First-principles data

formula & system & theory & remark & result \\
\hline
surface step SiH$_{3}$(ads) → SiH$_{2}$(ads) + H(ads) on CsCl-structured RuSi(110) with mixed Ru/Si termination & - & harmonic transition-state theory on rev-vdW-DF2 & this method missed its lab check on barriers & 200 °C forward rate constant, log10(k/s⁻¹) 7.8; 300 °C forward rate constant, log10(k/s⁻¹) 8.8; 400 °C forward rate constant, log10(k/s⁻¹) 9.6; log10 of the site-normalized backward rate constant in s⁻¹ at unit coverages, 300 °C 10.7 \\
adsorbed (CH3)3Ga on a bare NiAl(110) surface & coverage 1.08 per nm², reacted: split into GaC2H6 (on Ni) and CH3 (on Al and Ni), 1 Ga-C bond opened & r²SCAN+rVV10 & - & non-local van der Waals contribution to the adsorption energy -0.48 eV \\
MoCl adsorbed on the Si-terminated (112) surface of tetragonal MoSi$_{2}$ & - & r²SCAN+rVV10//rev-vdW-DF2 & the same calculation in rev-vdW-DF2 missed its lab check & formation energy w.r.t. Mo(s) + HCl(g) + H$_{2}$(g) -1.59 eV \\
O-precovered Ru(0001) (0.25 ML, hcp sites, 2×2) & surface Ru atom (bonded to 9 Ru, and to C and Al of the adsorbate; 1.1 Å below the adsorbate-free surface's top heavy atom) beside reacted AlMe3 (split into C2H6Al (on O and Ru) and CH3 (on Ru)), coverage 0.99 per nm² & r²SCAN ΔSCF on r²SCAN+rVV10 geometries & its lab check passed, but had no case like this; other products may be lower & binding energy E$_{b}$ of the ruthenium 3d5/2 level with respect to the Fermi energy after calibration to one experimental line 279.67 eV; ΔE$_{B}$(Ru 3d5/2) relative to the substrate line -0.32 eV; Ru 3d5/2 BE shift from the substrate line (initial-state part only) -0.29 eV; final-state (screening) contribution to the Ru 3d5/2 binding energy shift from the substrate line -0.03 eV \\
GaAs(110), with one OH on each top Ga and one H on each top As & etch step *AsH + HF(g) → F (on 1 Ga) + *AsH-H (HF splitting its H-F bond), 1.35 nm² cell & RPBE//r²SCAN+rVV10 & not checked against measurements; an adsorbed atom ends beneath the surface; other bonds change too; the surface is metastable, as it has a lower form & reaction energy of the same dissociation from separated reactants to the lowest-energy product found (bonding may differ from the equation) 0.24 eV \\
the gas-phase dissociative ionization e⁻ + FeCl2 → FeCl⁺ + Cl + 2 e⁻ & - & B2GP-PLYP-D3(BJ)//ωB97X-D3(BJ) & not checked against measurements & 0 K thermochemical limit for the reaction 12.60 eV \\
gas-phase formation of SiH$_{3}$SiCl$_{3}$ and SiH$_{3}$Cl from SiCl$_{4}$ and Si$_{2}$H$_{6}$ by silylation & - & r²SCAN-D4//ωB97X-D3(BJ) & not checked against measurements & ΔH$_{rxn}$ at 298 K 0.1 kJ mol⁻¹ \\
the aqueous equilibrium [SbF(OH)2(H2O)] ⇌ [SbF(OH)3]⁻ + H⁺ & - & r²SCAN-D4/SMD//B3LYP-D4 with 12 explicit outer waters & the same calculation in ωB97M-V/SMD missed its lab check; the method's mean absolute error on like measurements is 2.6 log units & pKa (25 °C) 5.4 \\